Simulation summary

Crystal & Space group & Method & Result \\
\hline
C$_{12}$H$_{17}$ClN$_4$O & #2 & r2SCAN+rVV10 & elastic stiffness C11 17.8 GPa; elastic stiffness C12 9.4 GPa; elastic stiffness C13 8.7 GPa; elastic stiffness C22 31.6 GPa; elastic stiffness C23 10.5 GPa; elastic stiffness C33 17.0 GPa \\
NiFeSb$_4$ & #10 & r2SCAN & elastic stiffness C46 0.6 GPa \\
IrY$_4$Te$_3$ & #65 & r2SCAN+rVV10 & elastic stiffness C44 24.7 GPa; elastic stiffness C55 57.8 GPa; elastic stiffness C66 26.0 GPa \\
Zn$_2$PdZr & #59 & r2SCAN & elastic stiffness C11 210 GPa; elastic stiffness C12 89.5 GPa; elastic stiffness C13 68.4 GPa; elastic stiffness C22 182 GPa; elastic stiffness C23 122 GPa; elastic stiffness C33 177 GPa \\
Zr$_8$C$_4$N$_3$ & #12 & r2SCAN & elastic stiffness C11 429 GPa; elastic stiffness C12 117 GPa; elastic stiffness C13 119 GPa; elastic stiffness C22 423 GPa; elastic stiffness C23 120 GPa; elastic stiffness C33 426 GPa \\
Ba$_4$Te$_2$SeS & #10 & r2SCAN+rVV10 & elastic stiffness C44 30.4 GPa; elastic stiffness C55 30.4 GPa; elastic stiffness C66 21.7 GPa; elastic stiffness C15 -10.9 GPa; elastic stiffness C25 10.9 GPa; elastic stiffness C35 0.0 GPa \\
ZrMnBa$_2$S$_5$ & #36 & r2SCAN+rVV10 & elastic stiffness C11 105 GPa; elastic stiffness C12 30.7 GPa; elastic stiffness C13 37.3 GPa; elastic stiffness C22 67.0 GPa; elastic stiffness C23 37.2 GPa; elastic stiffness C33 71.3 GPa \\
V$_4$CaO$_{10}$ & #25 & r2SCAN+U & elastic stiffness C11 201 GPa; elastic stiffness C12 96.2 GPa; elastic stiffness C13 31.6 GPa; elastic stiffness C22 172 GPa; elastic stiffness C23 26.9 GPa; elastic stiffness C33 43.8 GPa \\
C$_{17}$H$_{13}$FO$_2$ & #2 & r2SCAN+rVV10 & elastic stiffness C44 10.1 GPa; elastic stiffness C55 6.2 GPa; elastic stiffness C66 6.6 GPa; elastic stiffness C14 2.9 GPa; elastic stiffness C15 -0.4 GPa; elastic stiffness C16 2.6 GPa \\
FeMnO$_4$ & #13 & r2SCAN+U & elastic stiffness C46 24.3 GPa \\
MnAu2Zn5 & I4/mmm & r2SCAN & elastic stiffness C11 144 GPa; elastic stiffness C12 83.8 GPa; elastic stiffness C13 93.5 GPa; elastic stiffness C33 128 GPa; elastic stiffness C44 58.0 GPa; elastic stiffness C66 46.8 GPa \\
Al$_5$GaRu$_6$ & #71 & r2SCAN & elastic stiffness C44 136 GPa; elastic stiffness C55 90.9 GPa; elastic stiffness C66 136 GPa \\
C$_{11}$H$_{17}$N$_3$O$_3$ & #7 & r2SCAN+rVV10 & elastic stiffness C44 10.9 GPa; elastic stiffness C55 8.4 GPa; elastic stiffness C66 7.0 GPa; elastic stiffness C15 0.0 GPa; elastic stiffness C25 -4.1 GPa; elastic stiffness C35 -6.0 GPa \\
Zn$_2$Cu$_8$Ge & #12 & r2SCAN & elastic stiffness C46 -1.0 GPa \\
C$_{11}$H$_{11}$ClN$_2$O$_2$S & #2 & r2SCAN+rVV10 & elastic stiffness C44 5.7 GPa; elastic stiffness C55 2.6 GPa; elastic stiffness C66 8.8 GPa; elastic stiffness C14 -1.8 GPa; elastic stiffness C15 -1.5 GPa; elastic stiffness C16 1.1 GPa \\
Ir$_2$FeNb & #123 & r2SCAN & elastic stiffness C11 377 GPa; elastic stiffness C12 194 GPa; elastic stiffness C13 206 GPa; elastic stiffness C33 436 GPa; elastic stiffness C44 162 GPa; elastic stiffness C66 169 GPa \\
LaBS$_3$ & #33 & r2SCAN & elastic stiffness C11 59.1 GPa; elastic stiffness C12 47.8 GPa; elastic stiffness C13 45.6 GPa; elastic stiffness C22 96.2 GPa; elastic stiffness C23 37.0 GPa; elastic stiffness C33 93.1 GPa \\
double perovskite OsNiBa$_2$O$_6$ & - & r2SCAN+U & elastic stiffness C11 206 GPa; elastic stiffness C12 115 GPa; elastic stiffness C44 87.2 GPa \\
FeY$_2$Ge$_2$ & #12 & r2SCAN & elastic stiffness C11 151 GPa; elastic stiffness C12 56.9 GPa; elastic stiffness C13 37.7 GPa; elastic stiffness C22 176 GPa; elastic stiffness C23 54.1 GPa; elastic stiffness C33 174 GPa \\
Co$_5$La$_2$Si$_4$ & #69 & r2SCAN & elastic stiffness C11 219 GPa; elastic stiffness C12 73.7 GPa; elastic stiffness C13 103 GPa; elastic stiffness C22 166 GPa; elastic stiffness C23 105 GPa; elastic stiffness C33 195 GPa \\
Ag3MnCr2Se6 & C2/m & r2SCAN & elastic stiffness C46 5.2 GPa \\
Hg3Te2Se & Imm2 & r2SCAN+rVV10 & elastic stiffness C44 19.6 GPa; elastic stiffness C55 19.1 GPa; elastic stiffness C66 7.1 GPa \\
MgMnB4 & Cmmm & r2SCAN & elastic stiffness C11 527 GPa; elastic stiffness C12 73.6 GPa; elastic stiffness C13 46.5 GPa; elastic stiffness C22 504 GPa; elastic stiffness C23 62.4 GPa; elastic stiffness C33 375 GPa \\
Ga$_2$Ru$_2$CaC & #123 & r2SCAN & elastic stiffness C11 355 GPa; elastic stiffness C12 113 GPa; elastic stiffness C13 66.7 GPa; elastic stiffness C33 212 GPa; elastic stiffness C44 69.6 GPa; elastic stiffness C66 127 GPa \\
Au$_5$Eu & #191 & r2SCAN & elastic stiffness C11 148 GPa; elastic stiffness C12 80.5 GPa; elastic stiffness C13 86.9 GPa; elastic stiffness C33 179 GPa; elastic stiffness C44 19.0 GPa \\
Ti$_6$Bi$_7$CaO$_{24}$ & #1 & r2SCAN & elastic stiffness C44 49.3 GPa; elastic stiffness C55 63.3 GPa; elastic stiffness C66 58.8 GPa; elastic stiffness C14 -7.1 GPa; elastic stiffness C15 0.7 GPa; elastic stiffness C16 -3.5 GPa \\
ZnAuCuMn & #216 & r2SCAN & elastic stiffness C11 127 GPa; elastic stiffness C12 125 GPa; elastic stiffness C44 67.8 GPa \\
MgSiAsP & Cc & r2SCAN & elastic stiffness C11 123 GPa; elastic stiffness C12 43.6 GPa; elastic stiffness C13 60.0 GPa; elastic stiffness C22 123 GPa; elastic stiffness C23 60.0 GPa; elastic stiffness C33 82.4 GPa \\
Mo$_8$WNb$_2$ & #12 & r2SCAN & elastic stiffness C11 455 GPa; elastic stiffness C12 154 GPa; elastic stiffness C13 162 GPa; elastic stiffness C22 468 GPa; elastic stiffness C23 153 GPa; elastic stiffness C33 458 GPa \\
Sn$_4$Ga$_2$Ca$_3$ & #12 & r2SCAN & elastic stiffness C46 6.7 GPa \\
KHgI$_3$·H$_2$O & #33 & r2SCAN+rVV10 & elastic stiffness C44 4.6 GPa; elastic stiffness C55 7.1 GPa; elastic stiffness C66 5.0 GPa \\
V2I3Br & C2/m & r2SCAN+U+rVV10 & elastic stiffness C44 14.4 GPa; elastic stiffness C55 14.8 GPa; elastic stiffness C66 13.0 GPa; elastic stiffness C15 -6.1 GPa; elastic stiffness C25 -3.8 GPa; elastic stiffness C35 -10.8 GPa \\